Calculated properties

monoclinic Zr₄Mo₃ in C2/m by r2SCAN → electronic DOS in a window of about ±0.2 eV centered on the Fermi energy 1.135 states/eV per atom
monoclinic Ta₂Nb₇ in C2/m by r2SCAN+rVV10 → electronic DOS in a window of about ±0.2 eV centered on the Fermi energy 1.369 states/eV per atom
orthorhombic CuO₂F in C222₁, -2% biaxial strain in the (001) plane by vdW-DF-C09 → electronic DOS in a window of about ±0.2 eV centered on the Fermi energy 0.232 states/eV per atom, strain energy 3.609 meV per atom, average in-plane stress (tensile positive) -2.942 GPa
NbPtSe₂Te₂, two-dimensional structure by optB86b-vdW → electronic DOS in a window of about ±0.2 eV centered on the Fermi energy 0.608 states/eV per atom
hexagonal Hf₂MoSe₄Te₂ in P6̄m2 by vdW-DF-cx → electronic DOS in a window of about ±0.2 eV centered on the Fermi energy 0.312 states/eV per atom
orthorhombic CoFe in Cmme by LDA → electronic DOS in a window of about ±0.2 eV centered on the Fermi energy 1.190 states/eV per atom, Fermi-surface average of v_F 2.614 10⁵ m/s, spin polarization P close to the Fermi level -59.82 %, largest local spin magnetic moment μ_spin 2.415 Bohr magnetons [lab value: CoFe (Pm-3m): ordered moment = 2.8 μB (for Fe, ordered alloy, approximate, neutron diffraction and magnetization)]
tetragonal CaIn₂Sb in P4/mmm by WC → electronic DOS in a window of about ±0.2 eV centered on the Fermi energy 0.424 states/eV per atom
cubic V₆PtAl in Pm3̄ by PBEsol → electronic DOS in a window of about ±0.2 eV centered on the Fermi energy 1.381 states/eV per atom, Voigt–Reuss–Hill shear modulus 97.91 GPa, Young's modulus (Voigt–Reuss–Hill average) 254.1 GPa, stiffness matrix element C11 370.5 GPa, stiffness matrix element C12 128.4 GPa, stiffness matrix element C44 84.94 GPa
hexagonal Zr₄RuAlC₂ in P6̄m2, at 8 GPa by r2SCAN → electronic DOS in a window of about ±0.2 eV centered on the Fermi energy 0.580 states/eV per atom
monoclinic PtVMoS₆ in Cm, at 4 GPa by rev-vdW-DF2 → electronic DOS in a window of about ±0.2 eV centered on the Fermi energy 0.315 states/eV per atom
hexagonal Nb₄Ga₃ in P6/mmm by r2SCAN → electronic DOS in a window of about ±0.2 eV centered on the Fermi energy 0.757 states/eV per atom
orthorhombic Hf₃V in Cmcm by PBEsol → electronic DOS in a window of about ±0.2 eV centered on the Fermi energy 1.205 states/eV per atom